Within r2SCAN, Re at the Σ5 (310)[001] symmetric tilt grain boundary in fcc Cu (one solute atom per 0.81 nm²) (remark: only its sign was checked against measurements) is found to have a Rice-Wang change in work of separation per solute atom, solute left in its as-cleaved position (negative if embrittling) of 1.32 eV and a Δ(2γ_int), solute left at its as-cleaved site of 0.26 J m⁻².

grain-boundary Y in bcc Mo, S3 (112)[1-10] symmetric tilt boundary (area per solute atom of 0.73 nm²) was studied in r2SCAN (remark: only its sign was checked against measurements), where its Rice-Wang strengthening energy per solute atom (positive = strengthening, negative = embrittling), solute in its most stable site on either fracture surface equals -2.80 eV and its solute-induced change in work of separation, with the solute at its most stable site on either fracture surface equals -0.61 J m⁻².

Within RPBE, Cu in place of Al at the Al3Sc(111) / TaN(0001) (WC-type, N-terminated) coincidence interface (one solute atom per 0.87 nm², with TaN strained -1.6% and -1.6% to fit a 1:4 surface-cell match at 0° rotation) (remark: the same calculation in r2SCAN missed its lab check; an idealized interface, with no sites tried inside the TaN; the conductor would break within itself first; the fracture surfaces are metastable) is found to have a change in Griffith work of interfacial separation per solute atom (Rice-Wang, negative if embrittling), solute on the Al3Sc fracture surface of 0.38 eV.

Within PBEsol, Mn substituting for Ru at the coincidence interface of RuAl(110) with Si-terminated 3C-SiC(111) (one solute atom per 1.64 nm², matched at 13:20 surface cells, rotated by 16.1°, SiC strained by 0.8% and -1.3%) (remark: the same calculation in r2SCAN missed its lab check; an idealized interface, with no sites tried inside the SiC) is found to have a change in Griffith work of interfacial separation per solute atom (Rice-Wang, negative if embrittling), solute on the RuAl fracture surface of -0.22 eV.

Mg_Si at the (131) twin boundary in C54 TiSi2 (one impurity atom per 0.73 nm², a being the shortest cell edge and c the longest) was studied in PBEsol (remark: not checked against measurements), where its Rice-Wang strengthening energy per solute atom (positive = strengthening, negative = embrittling), solute in its most stable site on either fracture surface equals -1.01 eV.

Ti at the coincidence interface of Ru(0001) with N-terminated WC-type TaN(0001) (one solute atom per 1.01 nm², matched at 16:13 surface cells, rotated by 13.9°, TaN strained by 2.2% and 2.2%) was studied in RPBE (remark: the same calculation in r2SCAN missed its lab check; an idealized interface, with no sites tried inside the TaN; the fracture surfaces are metastable), where its ΔW_sep per solute atom (Rice-Wang), solute on the Ru fracture surface, negative for embrittlement equals 1.61 eV.

Within r2SCAN, Sb at the coincidence interface of Mo(110) with Al-terminated α-Al2O3(0001) (one solute atom per 0.77 nm², matched at 11:4 surface cells, rotated by 7.1°, Al2O3 strained by 2.4% and -3.9%) (remark: this method missed its lab check; an idealized interface, with no sites tried inside the Al2O3; the cell's two interfaces act on each other across the thin layer) is found to have a ΔW_sep per solute atom (Rice-Wang), solute on the Mo fracture surface, negative for embrittlement of -2.45 eV and a change in ideal work of separation per area, solute remaining on the Mo surface of -0.51 J m⁻².

Within PBEsol, silver at the (10-13)[1-210] symmetric tilt grain boundary in hcp ruthenium (area per solute atom of 0.67 nm²) (remark: only its sign in r2SCAN was checked against measurements) is found to have a Rice-Wang strengthening energy per solute atom (positive = strengthening, negative = embrittling), solute in its most stable site on either fracture surface of -1.63 eV.